First-principles data

defect antifluorite Li$_6$CoO$_4$; v2-sregTM; max. atomic spin moment m$_s$: 2.519 μB
Ba$_2$Zn$_2$SeS$_3$ (Pm, monoclinic); HSE; BaZnSe$_2$–BaZnS$_2$ mixing energy (P42/m endmembers as reference): 0.286 meV per atom
(100)-oriented WMo$_{10}$ surface (C2/m, monoclinic), slab thickness = 9.5 Å; GGA-PBEsol; work function: 4.39 eV
NbVS$_5$ (P2$_1$/m, monoclinic); vdW-DF2 (remark: doubtful: it includes the strain energy of another functional's geometry); E$_f$: -0.90 eV/atom
Hf$_6$MnZn$_5$ (Immm, orthorhombic); r²SCAN; crystallographic density D$_x$: 11.61 g/cc; mean nearest-neighbor separation: 2.784 Å; cell length a: 4.614 Å; cell length b: 6.537 Å; c: 13.78 Å; mean Hf–neighbor distance (14 nearest neighbors): 3.011 Å
Ni$_4$GeSi (Pmn2$_1$, orthorhombic); MACE-MPA-0 (machine-learned potential); E$_f$: -0.43 eV/atom
RbCu$_2$Br$_3$ (Cmcm, orthorhombic), neutral vacancy on the bromine sublattice (5-fold site), 24 atoms/cell; HSE; calculated energy of the lowest unoccupied state relative to the highest occupied state: 0.925 eV; total magnetization of the cell: 1 μB; max. atomic spin moment m$_s$: 0.123 μB
C14 Laves phase ScTc2 (P63/mmc), (10-10) surface, 4.5 Å film; r2SCAN+SOC; DOS within ~0.2 eV of E$_F$: 1.270 states/eV per atom
Ti$_5$Pd (P4/mmm, tetragonal), neutral titanium self-interstitial, 24 atoms/cell; HISS; DOS within ~0.4 eV of E$_F$: 0.624 states/eV per atom
La3NiSn (P63/mmc), Cd substituting for Sn, 1 in 6; r²SCAN; ΔE$_{sub}$: 1.01 eV
TiIrAl$_3$ (Pm$\bar{3}$m, cubic), neutral vacancy on the iridium sublattice, 30 atoms/cell; MGGAC; DOS within ~0.4 eV of E$_F$: 0.593 states/eV per atom; spin polarization around the Fermi energy: 31.58 %; total magnetization of the cell: 5.297 μB; max. atomic spin moment m$_s$: 0.975 μB
(110)-oriented CuGeP$_2$ surface (I$\bar{4}$2d, tetragonal), slab thickness = 3.7 Å; optB88-vdW; calculated bandgap: 0.00 eV
La$_3$CrAlS$_7$ (P6$_3$, hexagonal), neutral oxygen interstitial, 24 atoms/cell; r2SCAN+rVV10; total magnetization of the cell: 8 μB; max. atomic spin moment m$_s$: 3.512 μB
LaZn3Si (I4mm), (100) surface, 6.2 Å film; HSE; work function: 3.56 eV
bromellite (beryllium oxide), indium replacing beryllium, 1/18 substitution; DFT-LDA (remark: doubtful); total magnetization of the cell: 0.250 μB; max. atomic spin moment m$_s$: 0.055 μB
Sn$_2$PtS$_2$Se$_4$ (P3m1, trigonal), arsenic replacing sulfur (next to 3 Pt), 1/8 substitution; DFT-LDA (remark: doubtful: it includes the strain energy of another functional's geometry); ΔE$_{sub}$: 0.48 eV
(010)-oriented Ge$_4$S$_2$SeTe surface (P2$_1$/m, monoclinic), slab thickness = 7.8 Å; GGA-PBEsol; electron affinity: 4.16 eV
Ni$_2$HfGe$_2$ (I4/mmm, tetragonal); r²SCAN; cell length a: 3.813 Å; c: 9.933 Å
Mn$_2$FePt$_4$Ni$_4$ (Immm, orthorhombic); GGA-PBEsol; DOS within ~0.4 eV of E$_F$: 1.298 states/eV per atom; spin polarization around the Fermi energy: 4.57 %; max. atomic spin moment m$_s$: 3.167 μB; Fe$_3$Pt$_4$Ni$_4$–Mn$_3$Pt$_4$Ni$_4$ mixing energy (Immm endmembers as reference): 5.399 meV per atom
Ni$_5$Ru$_3$ (Amm2, orthorhombic); r²SCAN; crystallographic density D$_x$: 10.59 g/cc; mean nearest-neighbor separation: 2.504 Å; cell length a: 4.125 Å; cell length b: 5.140 Å; c: 8.823 Å; mean Ru–neighbor distance (12 nearest neighbors): 2.553 Å
Ba4Ga2O (P21/m), neutral Ga vacancy (6-fold site), 28-atom cell, from the pure elements; HSE (remark: doubtful: it includes the strain energy of another functional's geometry); formation energy: 1.04 eV
LaRhCuZn (R3m, rhombohedral); r²SCAN; DOS within ~0.2 eV of E$_F$: 0.477 states/eV per atom; average v$_F$: 4.395 10⁵ m/s
MgCd$_3$S$_2$Se$_2$ (R3m, rhombohedral), neutral vacancy on the magnesium sublattice, 32 atoms/cell; GGA-PBEsol (remark: doubtful: the moment doesn't fit the electron count, so bands are partly filled on this k-mesh); total magnetization of the cell: 1.236 μB; max. atomic spin moment m$_s$: 0.212 μB
Ti$_3$Ir$_2$CoGa$_2$Al (Amm2, orthorhombic); GGA-PBEsol; DOS within ~0.4 eV of E$_F$: 0.615 states/eV per atom; spin polarization around the Fermi energy: 2.97 %; max. atomic spin moment m$_s$: 0.238 μB
Au2SnBi (Pmmn), (100) surface, 8.8 Å film; HISS (remark: doubtful: it includes the strain energy of another functional's geometry); surface energy σ: 0.65 J/m^2
TaCoSi (Pnma), neutral Co vacancy, 24-atom cell; r²SCAN; DOS within ~0.4 eV of E$_F$: 0.477 states/eV per atom
D019 WIr$_3$, copper replacing tungsten, 1/6 substitution; GGA-PBEsol; DOS within ~0.4 eV of E$_F$: 0.579 states/eV per atom
VWGe4 (P4/mmm), (110) surface, 6.9 Å film; HSE; calculated bandgap: 0.00 eV
cobalt monoboride (Pnma, orthorhombic); GGA-PBEsol; E$_f$: -0.48 eV/atom
HfZr$_2$MoC$_4$ (C2/m, monoclinic); GGA-PBEsol; shortest interatomic distance: 2.218 Å
Sc$_4$PS$_4$ (I4/m, tetragonal); r²SCAN; DOS within ~0.2 eV of E$_F$: 0.284 states/eV per atom
CaPb$_2$O$_2$Cl$_2$, neutral vacancy on the chlorine sublattice in a sheet, 35 atoms/cell; TASK (remark: doubtful); electron affinity: 1.80 eV